Calculated properties

| compound | case | theory | remark | position of the maximum in the electron ionisation cross-section [eV] |
|---|---|---|---|---|
| gaseous AlBr3(thf) | name: tribromo(tetrahydrofuran)aluminium | binary-encounter-Bethe (BEB) theory on G0W0 levels//ωB97X-D3(BJ) | not checked against measurements | 66 |
| gaseous SiH3(SMe) | name: (methanethiolato)silane | binary-encounter-Bethe (BEB) theory on G0W0 levels//ωB97X-D3(BJ) | not checked against measurements | 62 |
| gaseous BH3(SMe2) | name: (dimethyl sulfide)trihydridoboron | binary-encounter-Bethe (BEB) theory on G0W0 levels//ωB97X-D3(BJ) | not checked against measurements | 68 |
| gaseous SnMe3(OPh) | name: trimethyl(phenoxo)tin | binary-encounter-Bethe (BEB) theory on G0W0 levels//ωB97X-D3(BJ) | not checked against measurements | 71 |
| gaseous TeMe(NHMe) | name: methyl(methylamido)tellurium | binary-encounter-Bethe (BEB) theory on G0W0 levels//ωB97X-D3(BJ) | not checked against measurements | 64 |
| gaseous Si(NEt2)2 | name: bis(diethylamido)silicon | binary-encounter-Bethe (BEB) theory on G0W0 levels//ωB97X-D3(BJ) | not checked against measurements | 71 |
| gaseous SnF(NH2)2 | name: diamidofluorotin | binary-encounter-Bethe (BEB) theory on G0W0 levels//ωB97X-D3(BJ) | not checked against measurements | 78 |
| gaseous Al(OAc)3 | name: tris(acetato)aluminium | binary-encounter-Bethe (BEB) theory on G0W0 levels//ωB97X-D3(BJ) | not checked against measurements | 88 |
| gaseous SnF(NH2) | name: amidofluorotin | binary-encounter-Bethe (BEB) theory on G0W0 levels//ωB97X-D3(BJ) | not checked against measurements | 76 |
| gaseous InCl2(OMe) | name: dichloro(methoxo)indium | binary-encounter-Bethe (BEB) theory on G0W0 levels//ωB97X-D3(BJ) | not checked against measurements | 77 |